tetragonal MgHfPtZn intermetallic (P42/mmc, No. 131) (+2.4% (001) biaxial strain) was studied in PET-OMAD-S (machine-learned potential), where its average volume per atom equals 17.0 Å³ per atom.